Crystal	System	Theory	Remark	Binding energy (positive if bound) relative to interstitial F 3.4 Å into the monoclinic HfO2 (Fermi level at the VBM of monoclinic HfO2) [eV]	Binding energy (positive if bound) relative to interstitial F 3.4 Å into the monoclinic HfO2 (Fermi level at mid-gap of monoclinic HfO2) [eV]	Binding energy (positive if bound) relative to interstitial F 3.4 Å into the monoclinic HfO2 (Fermi level at the CBM of monoclinic HfO2) [eV]
V_O + F near the interface of m-HfO2(001) on amorphous SiO2	2.5 Å into the monoclinic HfO2 from interface 1	hybrid DFT (HSE06)	one site in one model; not checked against measurements	3.68	3.68	-1.41